{"compound": "reaction of adsorbed CoCl2 with adsorbed hydrogen to form adsorbed CoCl and adsorbed HCl on Co/Si-terminated CoSi(100) carrying 15.4 preadsorbed H atoms per nm²", "system": "1.17 nm² of surface per periodic cell", "method": "optB88-vdW//rev-vdW-DF2", "remark": "the same calculation in rev-vdW-DF2 missed its lab check on clean surfaces' barriers; no saddle, and the path may rise further", "ΔE_max of the proposed path vs. separately adsorbed reactants [eV]": 1.46}
{"compound": "the reaction H2* + Br* → HBr* + H* on Sc/Si-terminated ScSi(010) (axes c < a < b)", "method": "optB88-vdW//rev-vdW-DF2", "remark": "the same calculation in rev-vdW-DF2 missed its lab check; probably too high; no saddle, and the path may rise further", "ΔE_max of the proposed path vs. separately adsorbed reactants [eV]": 2.16}
{"compound": "reaction HI* + O* → OH* + I* on Al-terminated D023-ZrAl3(110)", "method": "RPBE//rev-vdW-DF2", "remark": "no saddle was found on the path", "ΔE_max of the proposed path vs. separately adsorbed reactants [eV]": 0.02}
{"compound": "the reaction HCl* + O* → OH* + Cl* on Al/Rh-terminated RhAl(110)", "method": "optB88-vdW//rev-vdW-DF2", "remark": "the same calculation in rev-vdW-DF2 missed its lab check; no saddle, as the path falls straight to the products; the top lies below the separated reactants or products", "ΔE_max of the proposed path vs. separately adsorbed reactants [eV]": -0.08}